formula & space group & system & experiment & theory & remark & result \\
\hline
V4TiSSe9 & P3m1, No. 156 & - & - & r²SCAN+rVV10 & doubtful & volume 20.5 Å³/atom \\
Ag3AuHg2O8 & P-1, No. 2 & - & - & optB88-vdW & doubtful: it includes the strain energy of another functional's geometry & energy of formation -0.49 eV/atom \\
SrAuAl2Ge & I4mm, No. 107 & at 1 GPa & - & mBEEF & - & volume 20.5 Å³/atom \\
C28H10F8Te4 & P21/c & - & - & PBE0-1/3 & - & calculated band gap 2.86 eV \\
MgScIr4 & F-43m, No. 216 & -1% uniaxial strain along [111] & - & r²SCAN+SOC & - & density of states within about 0.2 eV of the Fermi level 0.869 states/eV per atom \\
Ag2HfSO6 & Fm-3m & at 2.5 GPa & - & HSE06 & - & lattice constant a 7.429 Å; density 8.461 g/cm³; mean distance to the nearest neighbour 1.891 Å; shortest distance from Hf to its first shell of neighbours 2.060 Å; longest distance from Hf to its first shell of neighbours 2.060 Å; change in volume -1.081 % \\
Fe7Al & I4/mmm & +3.6% biaxial strain in the (001) plane, other dimensions held & - & PBEsol & - & mean distance to the nearest neighbour 2.467 Å; shortest distance from Fe to its first shell of neighbours 2.450 Å; longest distance from Fe to its first shell of neighbours 2.932 Å \\
Sc2InS & R-3m, No. 166 & - & - & PET-MAD-S 1.6 (machine-learned potential) & - & elastic constant C44 57.33 GPa; Poisson's ratio (Hill average) 0.238; longitudinal speed of sound in a polycrystal 5.362 km/s; transverse speed of sound in a polycrystal 3.145 km/s; elastic Debye temperature 377.0 K \\
TaRhCoPt & Pmmm, No. 47 & -0.5% uniaxial strain along [001] & - & r2SCAN & - & density of states within about 0.2 eV of the Fermi level 0.295 states/eV per atom; mean Fermi velocity 3.899 10⁵ m/s; spin polarisation near the Fermi level -64.15 %; largest spin moment on one atom 1.212 μB; energy relative to the unstrained cell 0.328 meV/atom; uniaxial stress, positive in tension -1.459 GPa \\
CTi2 & P-3m1, No. 164 & - & - & GFN1-xTB (tight binding) & - & volume 12.7 Å³/atom \\
SrAuAl & Pnma, No. 62 & - & - & PBEsol & - & energy of formation -0.62 eV/atom \\
CaGeC2O6 & R-3, No. 148 & - & - & PBEsol & - & onset of strong absorption (10 per μm) 3.591 eV; reflectance at 589 nm 12.33 %; refractive index at 589 nm 2.082; extinction coefficient at 589 nm 0.000; refractive index at 193 nm 2.488; extinction coefficient at 193 nm 0.965 \\
ordered In0.25Al0.75P0.625As0.375 & P3m1, No. 156 & - & - & PBEsol & - & mean electron mass 0.36 m_e \\
C8H12N4 & P-1 & -2.4% uniaxial strain along [001] & - & rVV10 & doubtful & hole mass (harmonic mean over directions) 7.298 m_e \\
10H-ZnS & P63mc, No. 186 & - & ZnS (cubic, F-43m): band gap 3.68 eV (298 K) & HSE06 & - & calculated band gap 3.29 eV \\
AuSi & P63/mmc, No. 194 & - & - & PBEsol & - & elastic Debye temperature 183.4 K \\
NaLiSn4Cl10 & I422 & - & - & PBEsol & - & volume 24.5 Å³/atom \\
RaO & F-43m, No. 216 & - & - & r2SCAN & - & volume 28.6 Å³/atom \\
Ni4CoCu3O8 & R-3m, No. 166 & - & - & CHGNet 0.3.0 (machine-learned potential) & - & lowest optical phonon at the zone centre (negative if imaginary) -78.44 cm⁻¹ \\
Si3CSe8 & C2 & - & - & r²SCAN+D3(BJ) & - & mean electron mass 0.91 m_e \\
CaCdPH & P63mc, No. 186 & +2% biaxial strain in the (0001) plane & - & LDA & - & hole mass (harmonic mean over directions) 0.715 m_e \\
Cd3Zn3S2Se4 & Pm, No. 6 & +1.6% biaxial strain in the (001) plane & - & HSE06 & - & calculated band gap 1.78 eV \\
HfNb3In2 & P1, No. 1 & - & - & optB88-vdW & - & density of states within about 0.4 eV of the Fermi level 0.794 states/eV per atom \\
PdAu2In4 & R-3m, No. 166 & - & - & r2SCAN & - & density of states within about 0.2 eV of the Fermi level 0.364 states/eV per atom \\
Ta2VSiC4 & P3m1, No. 156 & - & - & PET-OMAD-S (machine-learned potential) & - & shear modulus (Hill average) 76.23 GPa; Young's modulus (Hill average) 204.0 GPa; elastic constant C11 326.6 GPa; elastic constant C12 136.4 GPa; elastic constant C13 152.4 GPa; elastic constant C33 359.5 GPa \\
ScGaWO6 & P-31c, No. 163 & - & - & PBEsol & - & mean electron mass 0.91 m_e \\
Li2PbSnS2Se2 & P2, No. 3 & +0.75% biaxial strain in the (001) plane & - & PET-OMat-S (machine-learned potential) & - & volume 24.6 Å³/atom \\
2H-TaS2 & P63/mmc, No. 194 & - & - & HSE06+D3(BJ) & - & density of states within about 0.2 eV of the Fermi level 0.611 states/eV per atom; energy relative to the P42/mnm structure -199.4 meV/atom \\
Y2SnTe4 & Cm, No. 8 & - & - & LDA & - & mean electron mass 0.32 m_e \\
C2H2N2S & Pnma, No. 62 & at 2 GPa & - & r²SCAN+D3(BJ) & - & longest distance from H to its first shell of neighbours 1.018 Å; change in volume -12.71 % \\
CO2 & P42/mnm, No. 136 & - & - & PBEsol & doubtful: it includes the strain energy of another functional's geometry & energy of formation -1.25 eV/atom \\
C3H12AlN & R3m, No. 160 & at 3 GPa & - & PBEsol+D3(BJ)+SOC & - & calculated smallest direct gap 5.144 eV \\